Relaxed structures from a DFT study of these cases:
- N on Ge's site with added H near the interface of pseudomorphic Si0.5Ge0.5 on Si(001)
- N on Ge's site near the interface of pseudomorphic Si0.5Ge0.5 on Si(001)

They can include metastable forms and reference structures, such as a clean host or a free molecule. Learned potentials proposed many of the starting structures, and made any amorphous part.

A periodic cell (Ge59HNSi180, charge -1, net moment 1 μB), relaxed in HSE06:
241
Lattice="12.174 0 0 0 12.174 0 0 0 33.1968" pbc="T T T"
Ge 7.909 0.595 0.687
Si 11.592 1.819 0.675
Si 3.045 3.024 0.729
Si 6.671 4.263 0.666
Ge 10.343 5.469 0.667
Ge 1.833 6.669 0.712
Si 5.465 7.966 0.68
Ge 9.118 9.16 0.698
Ge 0.627 10.312 0.698
Si 4.268 11.574 0.72
Ge 6.072 6.109 2.043
Ge 0.027 0.022 2.112
Si 3.654 1.208 2.104
Ge 7.25 2.452 2.105
Ge 10.997 3.627 2.102
Si 2.413 4.816 2.109
Ge 9.786 7.316 2.13
Si 1.228 8.496 2.119
Si 4.895 9.764 2.085
Si 8.482 10.959 2.119
Si 1.87 0.618 3.51
Si 5.445 1.785 3.51
Ge 9.125 3.04 3.524
Si 0.629 4.258 3.521
Ge 4.229 5.479 3.494
Ge 7.894 6.724 3.522
Si 11.64 7.876 3.514
Ge 3.059 9.154 3.497
Si 6.684 10.357 3.495
Ge 10.317 11.556 3.506
Ge 1.227 2.426 4.943
Ge 4.863 3.617 4.929
Si 0.03 6.065 4.887
Si 3.648 7.314 4.892
Si 7.277 8.559 4.885
Ge 10.996 9.697 4.899
Si 2.477 11.008 4.894
Si 6.085 12.16 4.883
Ge 9.72 1.208 4.995
Ge 8.496 4.873 4.967
Si 7.836 0.609 6.323
Si 6.677 4.22 6.348
Ge 10.399 5.475 6.346
Ge 1.855 6.665 6.308
Ge 5.468 7.912 6.292
Ge 9.114 9.082 6.302
Ge 0.655 10.42 6.316
Si 4.282 11.585 6.267
Si 11.576 1.812 6.372
Si 3.049 3.051 6.358
Ge 3.678 1.203 7.726
Si 7.244 2.41 7.703
Si 10.994 3.621 7.723
Si 2.483 4.85 7.733
Ge 6.075 6.055 7.748
Si 9.72 7.284 7.746
Ge 1.209 8.531 7.73
Ge 4.854 9.781 7.723
Ge 8.544 10.973 7.708
Si 0.013 0.028 7.77
Ge 9.111 2.999 9.049
Si 1.842 0.604 9.122
Ge 0.658 4.232 9.13
Si 7.919 6.701 9.105
Si 10.381 11.524 9.11
Si 5.479 1.871 9.157
Si 4.252 5.435 9.163
Ge 11.528 7.907 9.167
Ge 3.029 9.145 9.201
Ge 6.71 10.379 9.175
Ge 9.776 1.167 10.5
Si 1.282 2.383 10.514
Ge 8.524 4.874 10.476
Si 0.014 6.061 10.522
Si 2.402 11.011 10.542
Ge 6.14 0.091 10.605
Si 4.829 3.64 10.569
Ge 3.637 7.239 10.605
Ge 7.316 8.486 10.576
Si 10.916 9.751 10.552
Ge 11.566 2.012 11.874
Ge 10.43 5.282 11.904
Ge 0.564 10.427 11.948
Si 8.008 0.645 12.012
Si 3.008 3.053 11.96
Ge 6.704 4.217 11.953
Si 1.762 6.618 11.968
Si 5.48 7.869 11.977
Si 9.146 9.132 11.972
Ge 4.225 11.626 11.955
Si 12.143 0.133 13.309
Ge 9.7 7.201 13.311
Ge 1.18 8.498 13.325
Ge 4.885 9.732 13.337
Si 8.596 10.974 13.347
Si 3.716 1.305 13.361
Si 7.584 2.511 13.403
H 11.034 3.382 13.411
Si 2.176 4.775 13.391
Ge 5.981 6.037 13.423
N 10.927 3.724 14.381
Ge 1.842 0.661 14.716
Si 10.395 11.604 14.734
Ge 5.623 1.892 14.751
Si 4.065 5.404 14.774
Si 7.876 6.644 14.776
Ge 11.497 7.935 14.789
Ge 3.041 9.077 14.779
Ge 6.75 10.393 14.755
Si 9.356 3.187 14.943
Si 0.345 4.217 14.919
Si 6.099 0.025 16.181
Ge 9.729 1.207 16.204
Ge 1.222 2.456 16.239
Si 4.858 3.679 16.165
Si 8.497 4.916 16.238
Si 3.63 7.241 16.182
Ge 7.317 8.496 16.172
Si 10.94 9.806 16.16
Ge 2.427 10.971 16.174
Ge 12.155 6.121 16.26
Si 5.447 7.89 17.543
Si 4.285 11.584 17.549
Si 7.882 0.602 17.583
Si 11.562 1.805 17.622
Si 3.091 3.052 17.583
Si 6.663 4.285 17.554
Si 10.299 5.508 17.627
Si 1.848 6.711 17.607
Si 9.153 9.16 17.558
Si 0.576 10.358 17.56
Si 3.666 1.217 18.932
Si 7.285 2.45 18.914
Si 10.938 3.656 18.941
Si 2.449 4.87 18.942
Si 6.076 6.099 18.933
Si 1.21 8.544 18.931
Si 4.862 9.738 18.898
Si 8.509 10.957 18.935
Si 9.734 7.348 18.955
Si 12.169 12.161 18.96
Si 1.833 0.609 20.291
Si 5.479 1.833 20.295
Si 9.11 3.049 20.289
Si 0.605 4.264 20.284
Si 4.262 5.487 20.304
Si 7.901 6.718 20.292
Si 11.569 7.926 20.303
Si 3.041 9.152 20.28
Si 6.682 10.338 20.28
Si 10.333 11.564 20.302
Si 9.725 1.223 21.649
Si 1.215 2.438 21.643
Si 8.513 4.882 21.642
Si 0.002 6.091 21.648
Si 3.646 7.321 21.645
Si 6.085 12.172 21.641
Si 4.869 3.658 21.655
Si 7.29 8.529 21.659
Si 10.95 9.745 21.661
Si 2.439 10.965 21.655
Si 7.906 0.606 23.007
Si 11.559 1.831 23
Si 3.038 3.049 23.005
Si 6.695 4.268 23.009
Si 10.344 5.482 23.001
Si 1.824 6.705 23.005
Si 5.467 7.92 23.013
Si 9.123 9.132 23.013
Si 0.607 10.358 23.009
Si 4.263 11.572 23.009
Si 12.169 0.009 24.365
Si 3.65 1.225 24.363
Si 7.303 2.437 24.362
Si 10.953 3.657 24.36
Si 2.432 4.877 24.362
Si 6.082 6.091 24.367
Si 9.735 7.304 24.366
Si 1.212 8.529 24.365
Si 4.866 9.746 24.369
Si 8.518 10.958 24.369
Si 1.823 0.618 25.72
Si 5.476 1.831 25.72
Si 9.13 3.043 25.721
Si 0.605 4.27 25.719
Si 4.257 5.479 25.723
Si 7.911 6.695 25.725
Si 11.56 7.918 25.724
Si 3.038 9.136 25.722
Si 6.692 10.349 25.726
Si 10.345 11.569 25.725
Si 6.083 0.003 27.078
Si 9.738 1.22 27.084
Si 1.217 2.445 27.078
Si 4.87 3.653 27.081
Si 8.52 4.867 27.082
Si 12.171 6.093 27.083
Si 3.647 7.307 27.076
Si 7.302 8.521 27.082
Si 10.952 9.744 27.084
Si 2.431 10.964 27.075
Si 7.907 0.61 28.438
Si 11.569 1.831 28.438
Si 3.043 3.049 28.438
Si 6.695 4.256 28.442
Si 10.346 5.478 28.44
Si 1.824 6.702 28.44
Si 5.473 7.908 28.432
Si 9.125 9.134 28.442
Si 0.61 10.356 28.434
Si 4.257 11.569 28.434
Si 0.011 0.007 29.797
Si 3.648 1.22 29.794
Si 7.298 2.429 29.804
Si 10.96 3.652 29.799
Si 2.439 4.876 29.797
Si 6.08 6.082 29.794
Si 9.729 7.303 29.796
Si 1.218 8.533 29.794
Si 4.867 9.736 29.782
Si 8.518 10.963 29.799
Si 11.561 7.918 31.14
Si 6.683 10.349 31.146
Si 10.356 11.575 31.144
Si 1.837 0.607 31.167
Si 5.464 1.828 31.161
Si 9.132 3.036 31.153
Si 0.62 4.255 31.153
Si 4.26 5.48 31.166
Si 7.899 6.695 31.154
Si 3.049 9.134 31.151
Si 9.77 1.221 32.514
Si 1.238 2.436 32.529
Si 4.845 3.647 32.531
Si 8.485 4.853 32.499
Si 0.005 6.091 32.48
Si 3.668 7.319 32.514
Si 7.279 8.523 32.504
Si 10.956 9.747 32.489
Si 2.474 10.958 32.523
Si 6.056 12.165 32.507

A periodic cell (Ge59HNSi180, charge -2), relaxed in HSE06:
241
Lattice="12.174 0 0 0 12.174 0 0 0 33.1968" pbc="T T T"
Ge 7.906 0.601 0.691
Si 11.589 1.823 0.676
Si 3.043 3.028 0.73
Si 6.67 4.268 0.669
Ge 10.342 5.473 0.669
Ge 1.832 6.672 0.715
Si 5.464 7.97 0.684
Ge 9.116 9.163 0.7
Ge 0.624 10.316 0.699
Si 4.266 11.577 0.723
Ge 6.07 6.112 2.049
Ge 0.024 0.027 2.114
Si 3.654 1.214 2.106
Ge 7.247 2.458 2.111
Ge 10.994 3.63 2.106
Si 2.411 4.819 2.114
Ge 9.783 7.319 2.133
Si 1.224 8.5 2.12
Si 4.892 9.768 2.089
Si 8.48 10.964 2.121
Si 1.868 0.625 3.51
Si 5.44 1.793 3.518
Ge 9.123 3.046 3.53
Si 0.626 4.263 3.525
Ge 4.226 5.481 3.501
Ge 7.892 6.727 3.527
Si 11.638 7.879 3.517
Ge 3.054 9.157 3.499
Si 6.683 10.364 3.5
Ge 10.314 11.56 3.509
Ge 1.224 2.431 4.947
Ge 4.858 3.623 4.945
Si 0.024 6.069 4.894
Si 3.639 7.316 4.897
Si 7.273 8.564 4.887
Ge 10.993 9.701 4.901
Si 2.474 11.015 4.893
Si 6.088 12.171 4.89
Ge 9.72 1.212 5
Ge 8.495 4.878 4.977
Si 7.839 0.621 6.335
Ge 1.846 6.668 6.318
Ge 5.462 7.912 6.289
Ge 9.113 9.082 6.304
Ge 0.656 10.423 6.316
Si 4.281 11.591 6.265
Si 11.574 1.818 6.378
Si 3.036 3.062 6.372
Si 6.677 4.225 6.361
Ge 10.396 5.481 6.359
Ge 3.686 1.208 7.724
Si 7.262 2.425 7.726
Si 10.993 3.623 7.735
Ge 1.195 8.536 7.738
Ge 4.849 9.783 7.717
Ge 8.538 10.972 7.707
Si 0.011 0.03 7.77
Si 2.458 4.854 7.758
Ge 6.07 6.063 7.753
Si 9.713 7.293 7.759
Si 1.851 0.596 9.116
Ge 9.117 3.051 9.09
Si 7.912 6.696 9.113
Si 10.377 11.519 9.108
Si 5.484 1.88 9.159
Ge 0.622 4.261 9.172
Si 4.243 5.441 9.162
Ge 11.528 7.893 9.184
Ge 3.028 9.142 9.196
Ge 6.703 10.377 9.173
Ge 9.746 1.157 10.484
Si 1.318 2.386 10.498
Ge 8.594 4.945 10.536
Si 2.405 11.004 10.543
Ge 6.136 0.091 10.598
Si 4.841 3.652 10.566
Si 12.09 6.061 10.59
Ge 3.624 7.241 10.608
Ge 7.311 8.489 10.577
Si 10.908 9.747 10.554
Ge 11.654 1.745 11.834
Ge 6.721 4.238 11.933
Ge 0.578 10.376 11.948
Si 7.987 0.662 12.017
Si 3.029 3.059 11.962
Si 1.745 6.597 11.95
Si 5.473 7.867 11.976
Si 9.131 9.158 11.98
Ge 4.228 11.623 11.956
Ge 10.45 5.185 12.114
H 11.221 3.053 12.507
Ge 9.687 7.232 13.29
Ge 1.182 8.461 13.332
Ge 4.885 9.729 13.339
Si 8.584 10.993 13.344
Si 0.007 0.02 13.389
Si 3.726 1.303 13.361
Si 7.591 2.534 13.392
Si 2.174 4.767 13.384
Ge 5.983 6.038 13.424
N 10.966 3.626 14.543
Ge 1.875 0.655 14.745
Ge 5.635 1.9 14.742
Si 4.063 5.401 14.765
Si 7.88 6.656 14.77
Ge 11.482 7.931 14.79
Ge 3.042 9.066 14.779
Ge 6.747 10.397 14.76
Si 10.37 11.585 14.763
Si 9.416 3.181 14.899
Si 0.311 4.168 14.882
Si 6.098 0.031 16.181
Ge 9.71 1.212 16.195
Ge 1.241 2.466 16.237
Si 4.86 3.68 16.162
Si 8.496 4.897 16.198
Ge 0.01 6.1 16.222
Si 3.636 7.233 16.183
Ge 7.316 8.496 16.172
Si 10.94 9.791 16.172
Ge 2.439 10.955 16.186
Si 6.671 4.29 17.538
Si 5.449 7.889 17.544
Si 7.883 0.59 17.587
Si 11.562 1.803 17.594
Si 3.104 3.045 17.587
Si 10.309 5.494 17.578
Si 1.846 6.714 17.599
Si 9.152 9.148 17.565
Si 0.575 10.359 17.565
Si 4.293 11.581 17.555
Si 3.674 1.214 18.939
Si 7.286 2.451 18.903
Si 10.941 3.654 18.916
Si 2.452 4.871 18.933
Si 6.077 6.093 18.929
Si 9.742 7.32 18.934
Si 1.214 8.541 18.931
Si 4.867 9.733 18.903
Si 8.508 10.948 18.939
Si 12.168 12.171 18.951
Si 1.833 0.608 20.287
Si 5.489 1.831 20.294
Si 9.117 3.048 20.273
Si 0.604 4.261 20.269
Si 4.262 5.487 20.299
Si 7.908 6.71 20.282
Si 11.567 7.919 20.292
Si 3.042 9.153 20.281
Si 6.685 10.33 20.286
Si 10.337 11.562 20.296
Si 9.727 1.223 21.64
Si 1.215 2.44 21.635
Si 8.517 4.875 21.635
Si 0.004 6.086 21.639
Si 3.648 7.319 21.643
Si 6.09 12.17 21.642
Si 4.87 3.657 21.651
Si 7.295 8.519 21.657
Si 10.952 9.74 21.653
Si 2.44 10.967 21.654
Si 7.912 0.605 23.005
Si 11.56 1.831 22.994
Si 3.038 3.049 23
Si 6.697 4.266 23.005
Si 10.346 5.48 22.994
Si 1.824 6.703 23.001
Si 5.47 7.916 23.011
Si 9.126 9.129 23.009
Si 0.607 10.355 23.005
Si 4.265 11.573 23.007
Si 12.169 0.008 24.36
Si 3.65 1.226 24.36
Si 7.304 2.436 24.36
Si 10.955 3.656 24.357
Si 2.433 4.876 24.359
Si 6.083 6.088 24.366
Si 9.738 7.301 24.363
Si 1.212 8.527 24.362
Si 4.868 9.745 24.365
Si 8.521 10.957 24.367
Si 1.823 0.618 25.716
Si 5.477 1.831 25.718
Si 9.131 3.043 25.718
Si 0.605 4.269 25.717
Si 4.258 5.478 25.721
Si 7.912 6.695 25.722
Si 11.562 7.917 25.722
Si 3.04 9.135 25.718
Si 6.694 10.349 25.723
Si 10.346 11.569 25.723
Si 6.083 0.003 27.076
Si 9.738 1.22 27.083
Si 1.216 2.445 27.076
Si 4.87 3.653 27.08
Si 8.521 4.867 27.081
Si 12.171 6.093 27.081
Si 3.647 7.307 27.074
Si 7.303 8.522 27.08
Si 10.953 9.744 27.083
Si 2.432 10.964 27.073
Si 7.907 0.612 28.436
Si 11.568 1.831 28.437
Si 3.043 3.05 28.437
Si 6.695 4.258 28.441
Si 10.346 5.479 28.439
Si 1.825 6.703 28.439
Si 5.474 7.909 28.431
Si 9.125 9.135 28.441
Si 0.61 10.357 28.434
Si 4.256 11.569 28.433
Si 0.011 0.008 29.797
Si 3.648 1.221 29.794
Si 7.298 2.43 29.804
Si 10.959 3.654 29.799
Si 2.439 4.877 29.797
Si 6.08 6.084 29.794
Si 9.729 7.305 29.796
Si 1.218 8.534 29.794
Si 4.866 9.737 29.782
Si 8.517 10.965 29.799
Si 11.56 7.921 31.141
Si 6.682 10.351 31.147
Si 10.354 11.577 31.144
Si 1.836 0.609 31.168
Si 5.463 1.83 31.162
Si 9.131 3.039 31.154
Si 0.619 4.257 31.153
Si 4.26 5.483 31.166
Si 7.898 6.697 31.154
Si 3.049 9.137 31.153
Si 9.767 1.224 32.516
Si 1.236 2.438 32.529
Si 4.844 3.65 32.532
Si 8.484 4.856 32.5
Si 0.004 6.093 32.482
Si 3.668 7.322 32.517
Si 7.277 8.526 32.506
Si 10.954 9.749 32.49
Si 2.472 10.961 32.524
Si 6.054 12.167 32.508

A periodic cell (Ge59HNSi180), relaxed in HSE06:
241
Lattice="12.174 0 0 0 12.174 0 0 0 33.1968" pbc="T T T"
Ge 7.91 0.596 0.682
Si 11.591 1.821 0.672
Si 3.043 3.025 0.726
Si 6.671 4.266 0.663
Ge 10.342 5.472 0.664
Ge 1.83 6.673 0.708
Si 5.463 7.969 0.676
Ge 9.116 9.163 0.695
Ge 0.627 10.313 0.695
Si 4.267 11.576 0.716
Ge 6.072 6.113 2.039
Ge 0.027 0.023 2.108
Si 3.653 1.209 2.101
Ge 7.25 2.452 2.098
Ge 10.996 3.63 2.097
Si 2.41 4.82 2.102
Ge 9.785 7.319 2.125
Si 1.228 8.499 2.117
Si 4.894 9.767 2.079
Si 8.479 10.962 2.118
Si 1.869 0.617 3.507
Si 5.445 1.786 3.502
Ge 9.123 3.043 3.516
Si 0.629 4.26 3.514
Ge 4.227 5.484 3.484
Ge 7.893 6.731 3.518
Si 11.638 7.879 3.51
Ge 3.061 9.158 3.493
Si 6.679 10.359 3.493
Ge 10.316 11.559 3.5
Ge 1.226 2.429 4.935
Ge 4.863 3.621 4.912
Si 0.031 6.068 4.88
Si 3.654 7.319 4.886
Si 7.276 8.565 4.885
Ge 10.994 9.701 4.895
Si 2.475 11.007 4.895
Si 6.074 12.161 4.88
Ge 9.716 1.211 4.986
Ge 8.493 4.876 4.958
Si 7.831 0.607 6.309
Si 3.054 3.052 6.342
Si 6.67 4.225 6.334
Ge 10.397 5.48 6.334
Ge 1.858 6.673 6.295
Ge 5.47 7.917 6.293
Ge 9.115 9.09 6.302
Ge 0.651 10.42 6.316
Si 4.274 11.588 6.273
Si 11.574 1.814 6.361
Ge 3.668 1.213 7.729
Si 7.221 2.406 7.678
Si 10.994 3.625 7.707
Si 2.506 4.86 7.706
Ge 6.08 6.054 7.747
Si 9.722 7.286 7.739
Ge 1.215 8.531 7.729
Ge 4.852 9.783 7.726
Ge 8.537 10.981 7.708
Si 0.009 0.034 7.764
Ge 9.091 2.994 9.005
Si 1.826 0.614 9.126
Ge 0.677 4.251 9.086
Si 7.926 6.707 9.101
Si 10.383 11.527 9.106
Si 5.475 1.871 9.157
Si 4.255 5.442 9.162
Ge 11.523 7.92 9.161
Ge 3.026 9.154 9.205
Ge 6.71 10.376 9.177
Ge 9.719 1.174 10.479
Si 1.302 2.435 10.501
Ge 8.486 4.838 10.452
Si 0.066 6.07 10.497
Si 2.398 11.026 10.544
Ge 6.13 0.087 10.603
Si 4.83 3.643 10.565
Ge 3.642 7.249 10.605
Ge 7.317 8.48 10.578
Si 10.912 9.758 10.557
Ge 11.542 2.033 11.796
Ge 10.442 5.259 11.79
Ge 0.545 10.489 11.943
Si 7.993 0.615 12.023
Si 3.016 3.077 11.972
Ge 6.696 4.199 11.969
Si 1.77 6.653 11.981
Si 5.483 7.868 11.981
Si 9.161 9.083 11.97
Ge 4.22 11.631 11.961
Si 12.119 0.203 13.343
H 10.972 3.561 13.346
Ge 9.728 7.129 13.324
Ge 1.169 8.545 13.331
Ge 4.885 9.734 13.339
Si 3.713 1.314 13.364
Si 7.579 2.487 13.414
Si 2.182 4.798 13.401
Ge 5.982 6.033 13.426
Si 8.603 10.936 13.352
N 10.932 3.708 14.356
Ge 1.844 0.682 14.73
Si 10.38 11.608 14.745
Ge 5.617 1.889 14.763
Si 4.071 5.409 14.785
Si 7.879 6.618 14.782
Ge 11.508 7.924 14.795
Ge 3.042 9.086 14.783
Ge 6.749 10.385 14.761
Si 9.359 3.167 14.943
Si 0.351 4.21 14.919
Si 6.099 0.02 16.186
Ge 9.727 1.204 16.222
Si 4.857 3.68 16.175
Si 8.499 4.896 16.245
Si 3.63 7.247 16.186
Ge 7.326 8.487 16.17
Si 10.939 9.801 16.159
Ge 2.423 10.976 16.177
Ge 1.221 2.463 16.258
Ge 12.166 6.111 16.267
Si 5.452 7.889 17.543
Si 7.875 0.603 17.593
Si 11.561 1.804 17.635
Si 3.093 3.058 17.595
Si 6.663 4.282 17.563
Si 10.301 5.505 17.628
Si 1.854 6.71 17.614
Si 9.153 9.161 17.56
Si 0.575 10.355 17.561
Si 4.282 11.587 17.552
Si 3.665 1.217 18.938
Si 7.281 2.45 18.925
Si 10.938 3.657 18.949
Si 6.076 6.099 18.937
Si 1.211 8.543 18.935
Si 4.864 9.737 18.897
Si 8.508 10.957 18.938
Si 2.452 4.873 18.953
Si 9.736 7.346 18.955
Si 12.168 12.156 18.965
Si 1.833 0.607 20.294
Si 5.477 1.833 20.303
Si 9.109 3.05 20.295
Si 0.606 4.265 20.29
Si 4.265 5.489 20.311
Si 7.902 6.72 20.294
Si 11.569 7.926 20.305
Si 3.044 9.151 20.281
Si 6.68 10.338 20.283
Si 10.332 11.563 20.306
Si 1.214 2.437 21.646
Si 8.513 4.884 21.646
Si 3.647 7.323 21.649
Si 6.085 12.171 21.646
Si 9.725 1.223 21.652
Si 4.869 3.659 21.661
Si 0.002 6.092 21.651
Si 7.29 8.53 21.66
Si 10.95 9.744 21.664
Si 2.441 10.964 21.657
Si 7.906 0.606 23.01
Si 11.559 1.831 23.003
Si 3.037 3.05 23.008
Si 6.695 4.269 23.013
Si 10.344 5.484 23.004
Si 1.824 6.706 23.008
Si 5.468 7.921 23.016
Si 9.123 9.132 23.015
Si 0.607 10.357 23.01
Si 4.263 11.572 23.013
Si 12.169 0.009 24.366
Si 3.65 1.225 24.365
Si 7.303 2.438 24.364
Si 10.953 3.658 24.362
Si 2.432 4.877 24.364
Si 6.081 6.093 24.37
Si 9.734 7.305 24.368
Si 1.212 8.529 24.367
Si 4.866 9.747 24.372
Si 8.518 10.959 24.371
Si 1.823 0.619 25.721
Si 5.476 1.832 25.721
Si 9.13 3.044 25.722
Si 0.604 4.271 25.72
Si 4.256 5.48 25.724
Si 7.91 6.696 25.726
Si 11.56 7.919 25.725
Si 3.038 9.137 25.723
Si 6.692 10.35 25.727
Si 10.345 11.57 25.725
Si 6.083 0.005 27.079
Si 9.738 1.221 27.084
Si 1.216 2.446 27.078
Si 4.869 3.654 27.082
Si 8.519 4.868 27.082
Si 12.17 6.094 27.083
Si 3.646 7.308 27.077
Si 7.302 8.523 27.082
Si 10.952 9.745 27.084
Si 2.431 10.965 27.076
Si 7.907 0.612 28.437
Si 11.568 1.832 28.438
Si 3.043 3.05 28.437
Si 6.695 4.258 28.442
Si 10.345 5.479 28.44
Si 1.823 6.703 28.44
Si 5.473 7.909 28.432
Si 9.124 9.135 28.442
Si 0.609 10.357 28.434
Si 4.256 11.57 28.433
Si 0.011 0.008 29.795
Si 3.648 1.221 29.793
Si 7.298 2.431 29.803
Si 10.959 3.654 29.799
Si 2.438 4.877 29.796
Si 6.079 6.084 29.794
Si 9.729 7.305 29.795
Si 1.217 8.535 29.793
Si 4.866 9.737 29.781
Si 8.518 10.965 29.798
Si 11.559 7.921 31.139
Si 3.048 9.136 31.149
Si 6.683 10.351 31.143
Si 10.356 11.576 31.142
Si 1.836 0.609 31.165
Si 5.464 1.83 31.16
Si 9.131 3.038 31.152
Si 0.619 4.256 31.151
Si 4.259 5.481 31.164
Si 7.898 6.697 31.152
Si 9.77 1.223 32.511
Si 1.237 2.438 32.526
Si 4.844 3.649 32.53
Si 8.484 4.855 32.496
Si 0.003 6.093 32.477
Si 3.667 7.321 32.511
Si 7.278 8.525 32.501
Si 10.955 9.749 32.488
Si 2.473 10.96 32.519
Si 6.056 12.166 32.504
